First-principles data

r²SCAN+rVV10 run on perovskite SrTiO3 with 4 Ba for Sr in 8 formula units, one quasi-random cell, (001) film at -3% biaxial strain, space group P42mc (remark: not checked against measurements; for one orientation of the dopants) finished: mean bond length of Sr = 2.706 Å, shortest bond of Sr = 2.599 Å, effective coordination number of Sr = 10.6, largest displacement of Sr from its ideal site = 0.26 Å, mean bond length of Ba = 2.801 Å, shortest bond of Ba = 2.721 Å
r²SCAN+rVV10 run on SrTiO3 perovskite (1 Sc replacing Ti, 1 H interstitial, 4-f.u. cell), minimum-energy configuration among those examined, symmetry P1, at zero applied stress (remark: not checked against measurements) finished: mean bond length of Sr = 2.704 Å, shortest bond of Sr = 2.512 Å, effective coordination number of Sr = 10.1, largest displacement of Sr from its ideal site = 0.28 Å, mean bond length of Ti = 1.942 Å, shortest bond of Ti = 1.850 Å
r²SCAN+rVV10 run on (Ga, F) co-substituted perovskite SrHfO3 (1 Ga on Hf sites and 1 F on O sites per 8 formula units), minimum-energy configuration among those examined, symmetry P1, at zero applied stress (remark: not checked against measurements) finished: mean bond length of Sr = 2.692 Å, shortest bond of Sr = 2.498 Å, effective coordination number of Sr = 8.4, largest displacement of Sr from its ideal site = 0.18 Å, mean bond length of Hf = 2.071 Å, shortest bond of Hf = 1.964 Å
r²SCAN+rVV10 run on H-doped perovskite SrHfO3 (2 interstitial H, 1 Sr-site vacancy in 8 formula units), cell relaxed to zero stress, most favorable configuration found, in space group Pm (remark: not checked against measurements) finished: mean bond length of Sr = 2.681 Å, shortest bond of Sr = 2.521 Å, effective coordination number of Sr = 8.3, largest displacement of Sr from its ideal site = 0.29 Å, mean bond length of Hf = 2.076 Å, shortest bond of Hf = 2.020 Å